Calculated properties

At the binary-encounter-Bethe (BEB) theory on G0W0 levels//ωB97X-D3(BJ) level, gaseous NbEtCl4 (name: tetrachloro(ethyl)niobium) (remark: not checked against measurements) shows a peak total electron-impact ionisation cross-section of 24.4 Å² and an electron energy at the peak of the ionisation cross section of 70 eV.
According to binary-encounter-Bethe (BEB) theory on G0W0 levels//ωB97X-D3(BJ), gaseous CCl2BrI (name: bromodichloroiodomethane) (remark: this method missed its lab check) has a peak total electron-impact ionisation cross-section of 18.1 Å².
At the binary-encounter-Bethe (BEB) theory on Hartree-Fock orbitals with an ωB97M-V threshold level, gaseous La(NCO)3 (name: tris(isocyanato)lanthanum) (remark: not checked against measurements) shows a peak total electron-impact ionisation cross-section of 16.6 Å² and an electron energy at the peak of the ionisation cross section of 91 eV.
At the binary-encounter-Bethe (BEB) theory on G0W0 levels//ωB97X-D3(BJ) level, gaseous ReO2(OH) (name: hydroxodioxorhenium) (remark: not checked against measurements) shows a peak total electron-impact ionisation cross-section of 9.83 Å² and an electron energy at the peak of the ionisation cross section of 88 eV.
According to binary-encounter-Bethe (BEB) theory on G0W0 levels//ωB97X-D3(BJ), gaseous MgH(OiPr) (name: hydrido(isopropoxo)magnesium) (remark: this method missed its lab check) has a peak total electron-impact ionisation cross-section of 14.2 Å².
According to binary-encounter-Bethe (BEB) theory on Hartree-Fock orbitals with an ωB97M-V threshold, gaseous SiH3(tBu) (name: (tert-butyl)silane) (remark: this method missed its lab check) has a peak total electron-impact ionisation cross-section of 14.8 Å².
At the binary-encounter-Bethe (BEB) theory on G0W0 levels//ωB97X-D3(BJ) level, gaseous ZnCl2(NHMe2) (name: dichloro(dimethylamine)zinc) (remark: this method missed its lab check) shows a peak total electron-impact ionisation cross-section of 17.6 Å².
According to binary-encounter-Bethe (BEB) theory on G0W0 levels//ωB97X-D3(BJ), gaseous BH(OH)2 (name: dihydroxyborane) (remark: this method missed its lab check) has a peak total electron-impact ionisation cross-section of 5.89 Å².